First-principles data

anatase-phase TiO2 with tungsten substituting for 2 of the titanium atoms and 1 titanium vacancy in 8 formula units, most stable of the configurations tested, unstressed, P2 space group / r2SCAN+rVV10 (remark: not checked against measurements) / average W bond length 1.877 Å / CN_eff(W) 5.2 / average Ti bond length 1.936 Å / CN_eff(Ti) 5.6